compound & symmetry & method & size of the largest magnetic moment inside any palladium atomic sphere [μ_B] \\
\hline
Tc$_2$PdCsO$_8$ & No. 12 & HSE06 & 0.66 \\